crystal & symmetry & case & theory & strain normal to the (0001) plane [%] \\
\hline
Al4Se3S & No. 156 & (0001) in-plane biaxial strain of -1% & PBE+D3(BJ) & 0.540 \\
MgZn3O4 & No. 156 & (0001) in-plane biaxial strain of -1% & DFT-PBEsol & 1.034 \\
NaMo6Se8 & No. 148 & (0001) in-plane biaxial strain of -1.2% & DFT-PBEsol & 0.656 \\
ScGe2SbTe5 & No. 156 & (0001) in-plane biaxial strain of +1.2% & rev-vdW-DF2 & -0.961 \\